DFT results

## Ni6Ga8Al in R-3
MACE-MPA-0 (machine-learned potential) results
remark: without LO-TO splitting
highest phonon wavenumber at q = 0 (without LO–TO splitting): 330 cm⁻¹

## Zr2AuAg in P4mm
DFT-PBEsol results
remark: without LO-TO splitting
highest phonon wavenumber at q = 0 (without LO–TO splitting): 215 cm⁻¹

## Y2IrSi2 in P4/mbm
SevenNet-0 (machine-learned potential) results
remark: without LO-TO splitting
highest phonon wavenumber at q = 0 (without LO–TO splitting): 388 cm⁻¹

## ordered Sc2AgIn0.5Al0.5 in R-3m
DFT-PBEsol results
remark: without LO-TO splitting
highest phonon wavenumber at q = 0 (without LO–TO splitting): 273 cm⁻¹

## Ag7Cu3 in P4/mmm
DFT-PBEsol results
remark: without LO-TO splitting
highest phonon wavenumber at q = 0 (without LO–TO splitting): 229 cm⁻¹

## Hf6PtTe2 in P-62m
PET-OMat-S (machine-learned potential) results
remark: without LO-TO splitting
highest phonon wavenumber at q = 0 (without LO–TO splitting): 167 cm⁻¹

## Hg2InSe in C2/m
DFT-PBEsol results
remark: without LO-TO splitting
highest phonon wavenumber at q = 0 (without LO–TO splitting): 195 cm⁻¹

## SrAg3Ga in I4mm
DFT-PBEsol results
remark: without LO-TO splitting
highest phonon wavenumber at q = 0 (without LO–TO splitting): 188 cm⁻¹

## CaSc4Pd5 in P4/mmm
PET-MAD-S 1.6 (machine-learned potential) results
remark: without LO-TO splitting
highest phonon wavenumber at q = 0 (without LO–TO splitting): 250 cm⁻¹

## BaPdZnSb2 in P4/nmm
DFT-PBEsol results
remark: without LO-TO splitting
highest phonon wavenumber at q = 0 (without LO–TO splitting): 172 cm⁻¹

## Sc5SbSe5 in C2/m
MACE-MPA-0 (machine-learned potential) results
remark: without LO-TO splitting
highest phonon wavenumber at q = 0 (without LO–TO splitting): 276 cm⁻¹

## YHBrI in P-3m1
rVV10 results
remark: without LO-TO splitting
highest phonon wavenumber at q = 0 (without LO–TO splitting): 979 cm⁻¹

## In5GaTeSe5 in Cm
PET-MAD-S 1.6+D3(BJ) (machine-learned potential) results
remark: without LO-TO splitting
highest phonon wavenumber at q = 0 (without LO–TO splitting): 254 cm⁻¹

## Mo2N3 in Cm
MACE-MPA-0 (machine-learned potential) results
remark: without LO-TO splitting
highest phonon wavenumber at q = 0 (without LO–TO splitting): 642 cm⁻¹

## CsCrTe2 in R-3m
SevenNet-0 (machine-learned potential) results
remark: without LO-TO splitting
highest phonon wavenumber at q = 0 (without LO–TO splitting): 190 cm⁻¹

## CrRh5 in Cmmm
DFT-PBEsol results
remark: without LO-TO splitting
highest phonon wavenumber at q = 0 (without LO–TO splitting): 269 cm⁻¹

## AgSnInSe3 in Cmcm
PET-MAD-S 1.6+D3(BJ) (machine-learned potential) results
remark: without LO-TO splitting
highest phonon wavenumber at q = 0 (without LO–TO splitting): 212 cm⁻¹

## Ra2SrPo3 in P-3m1
DFT-r2SCAN results
remark: without LO-TO splitting
highest phonon wavenumber at q = 0 (without LO–TO splitting): 121 cm⁻¹

## La3Zn2Sn2 in Immm
DFT-PBEsol results
remark: without LO-TO splitting
highest phonon wavenumber at q = 0 (without LO–TO splitting): 236 cm⁻¹

## Ti3CoZn2 in P4/mmm
DFT-PBEsol results
remark: without LO-TO splitting
highest phonon wavenumber at q = 0 (without LO–TO splitting): 293 cm⁻¹

## HfTaNb in I4mm
DFT-PBEsol results
remark: without LO-TO splitting
highest phonon wavenumber at q = 0 (without LO–TO splitting): 184 cm⁻¹

## ordered Hf0.25Zr0.75Sb0.5P0.5 in P3m1
PET-OMat-S (machine-learned potential) results
remark: without LO-TO splitting
highest phonon wavenumber at q = 0 (without LO–TO splitting): 367 cm⁻¹

## Ta7Se12 in C2/m
rVV10 results
remark: without LO-TO splitting
highest phonon wavenumber at q = 0 (without LO–TO splitting): 260 cm⁻¹

## Zr2AuGe2 in P4/mbm
DFT (LDA) results
remark: without LO-TO splitting
highest phonon wavenumber at q = 0 (without LO–TO splitting): 281 cm⁻¹

## Ta3Ga2N in P4132
PET-MAD-S 1.6 (machine-learned potential) results
remark: without LO-TO splitting
highest phonon wavenumber at q = 0 (without LO–TO splitting): 570 cm⁻¹

## ZrTiPdIn in P4mm
DFT-PBEsol results
remark: without LO-TO splitting
highest phonon wavenumber at q = 0 (without LO–TO splitting): 222 cm⁻¹

## Sc2Ni6Si in C2/m
SevenNet-l3i5 (machine-learned potential) results
remark: without LO-TO splitting
highest phonon wavenumber at q = 0 (without LO–TO splitting): 458 cm⁻¹

## Ca2PtAu in P2_1/m
SevenNet-l3i5 (machine-learned potential) results
remark: without LO-TO splitting
highest phonon wavenumber at q = 0 (without LO–TO splitting): 184 cm⁻¹

## CaPd2Sb in Pnma
PET-OMat-S (machine-learned potential) results
remark: without LO-TO splitting
highest phonon wavenumber at q = 0 (without LO–TO splitting): 215 cm⁻¹

## CaAg2GeF8 in Cmmm
DFT-PBEsol results
remark: without LO-TO splitting
highest phonon wavenumber at q = 0 (without LO–TO splitting): 566 cm⁻¹

## Cs2MnF2Cl4 in I4/mmm
PET-OMat-S (machine-learned potential) results
remark: without LO-TO splitting
highest phonon wavenumber at q = 0 (without LO–TO splitting): 600 cm⁻¹

## CsClF2 in Pnnm
DFT-PBEsol results
remark: without LO-TO splitting
highest phonon wavenumber at q = 0 (without LO–TO splitting): 482 cm⁻¹